At the HLE16 level, tetragonal MnLiSb (No. 129) shows a largest single-site spin moment (m_max) of 4.423 Bohr magnetons. According to AM05, the (110) surface of Pt4AuCu (P4/mmm) (3.9 Å film) has a DOS near EF (about ±0.2 eV) of 1.658 states/eV per atom. When undoped SnCdCu2Se4 (tetragonal, I-42m) is measured, the band gap is 0.96 eV. According to HSE06, substitutional As on the Cu site (AsCu) in stannite SnCdCu2Se4 (No. 121) (dopant: As, 12.5%) (remark: doubtful: the cell's symmetry or starting geometry may have kept it from a lower structure) has a calculated largest gap near EF of 0.437 eV and a calculated electronic gap between occupied and empty levels of 0.000 eV. At the HISS+SOC level, a (101) film of Pt2Hf (film thickness ca. 13 Å, Miller indices {301} in the underlying tetragonal lattice, Cu substitution at the outermost Pt positions) shows a DOS near EF (about ±0.2 eV) of 0.343 states/eV per atom. According to r2SCAN, substitutional Ni on the Pt site (NiPt) (10-fold site) in orthorhombic Pt2MoSi3 (No. 26) (sublattice concentration 1/8) has a substitutional energy of 0.6 eV. According to r2SCAN, the (100) surface of Ta2WB2 (P4/mbm) (12.1 Å film) has a γ_surf of 3.9 J/m². According to HSE06, substitutional Sn on the Al site (SnAl) in tetragonal AlTlCu2Se4 (No. 82) (sublattice concentration 1/4) has a calculated largest gap near EF of 0.365 eV and a calculated electronic gap between occupied and empty levels of 0.000 eV. At the HSE03 level, monoclinic ordered AgZnIn0.5Ga0.5 (No. 6) shows a V/N of 18 Å³ per atom. At the HSE06 level, tetragonal BiPt2Y2(1 0 0) surface (No. 127) (slab thickness = 3.9 Å) shows a calculated band-gap energy of 0.0 eV. At the r2SCAN level, triclinic ordered VNi4Al0.5Ga0.5 (No. 2) shows a bulk modulus B of 211 GPa. According to r2SCAN, a neutral Ga-on-Mg antisite defect (GaMg) (next to 3 Ga, 4 Mg and 4 Pt) in hexagonal GaPt2Mg4Si (No. 187) (32-atom supercell, referenced to the pure elements) has a formation enthalpy of 0.6 eV. At the PET-OMat-S (machine-learned potential) level, neutral N in an interstitial position (N_{i}) in triclinic ordered Zr0.5Ti0.5VSi4 (No. 1) (36-atom supercell, referenced to the pure elements) shows a formation enthalpy of 0.6 eV. According to r²SCAN+rVV10, a sheet of hexagonal Fe3GeTe2 (No. 194) (1L) has a DOS near EF (about ±0.2 eV) of 0.447 states/eV per atom, a spin polarization ratio near the Fermi energy of 28.71 % and a largest single-site spin moment (m_max) of 2.816 Bohr magnetons. At the Stillinger-Weber (force field) level, orthorhombic ZnCd2SeTe2(1 0 0) surface (No. 36) (slab thickness = 19.8 Å) shows a γ_surf of 0.6 J/m². At the r²SCAN+rVV10 level, monoclinic NiY2F8 (No. 12) shows a V/N of 13 Å³ per atom. At the BEEF-vdW level, orthorhombic MoNi2Ge3(1 1 0) surface (No. 26) (slab thickness = 9.8 Å) (remark: doubtful: it includes the strain energy of another functional's geometry) shows a γ_surf of 1.7 J/m². At the PET-MAD-S 1.6 (machine-learned potential) level, a neutral Pd-on-As antisite defect (PdAs) (4-fold site) in tetragonal ordered SrPd2P0.5As1.5 (No. 115) (40-atom supercell, referenced to the pure elements) shows a formation enthalpy of 0.6 eV. According to optB88-vdW, tetragonal ZnLiPO4(1 0 0) surface (No. 82) (slab thickness = 9.5 Å) has an E_vac − E_VBM of 7.6 eV. At the LDA level, RbCl3 (P-1) (remark: doubtful) shows a CBM effective mass of 0.62 m_e. According to rVV10, a sheet of monoclinic WTaS3Se (No. 6) (1L) (remark: doubtful) has a work function Φ of 5.6 eV. At the HSE06 level, the (110) surface of IrBiP (P21/c) (8.6 Å film) (remark: doubtful: it includes the strain energy of another functional's geometry) shows a γ_surf of 1.4 J/m². According to HSE06, substitutional Cd on the Al site (CdAl) in chalcopyrite AlAgTe2 (sublattice concentration 1/8) has a substitutional energy of 1.3 eV. At the PBEsol level, a neutral Mo-on-Ga antisite defect (MoGa) (10-fold site) in tetragonal Ga5MoSc2 (No. 107) (32-atom supercell, referenced to the pure elements) shows a formation enthalpy of 0.9 eV. At the PBEsol level, LaLu5N6 (C2/m) shows a bulk modulus B of 171 GPa.